Calculated properties

r²SCANh predicts that YBi7Ge6O24 (R3, rhombohedral) has a V/N of 15.2 Å3/atom.